Computed values

r2SCAN+rVV10 with HSE06 band edges run on orthorhombic SrGd2O4(001)/tetragonal HfO2(100) junction (remark: 4f levels left out) finished: valence band offset Ev(film) − Ev(substrate) = 1.23 eV, conduction band offset Ec(film) − Ec(substrate) = 0.0165 eV
r2SCAN+rVV10 with HSE06 band edges run on PtS2 on HfSe2 (remark: this method failed a lab check: barrier for holes) finished: valence band offset Ev(bottom layer) − Ev(top layer) = 1.00 eV
r2SCAN+rVV10 run on cubic Xe(110)/cubic ZnGa2O4(110) finished: work of separation = 0.297 J m⁻², minimum distance across the interface d_min = 3.28 Å, interface dipole = -0.720 eV
r2SCAN run on AlPtLaO (P4/nmm), partner: MgO(001) finished: r²SCAN work of adhesion Wad with MgO(001) = 1.24 J m⁻², r2SCAN adhesion-to-cohesion ratio on the (001) surface of MgO = 0.62
PBEsol run on Cr5B6 (Cmmm), (101) surface plane, no spin finished: work function φ = 5.09 eV
r2SCAN run on SrSi on Si(001) finished: interface energy per unit area = 0.560 J m⁻²
r2SCAN run on YHfZr7Al3 (Cmmm) finished: formation energy per atom = -0.25 eV atom⁻¹
r2SCAN+rVV10 run on cubic Li2Te(111)/trigonal CaI2(0001) finished: work of separation = 0.216 J m⁻², minimum distance across the interface d_min = 2.99 Å, interface dipole = 0.391 eV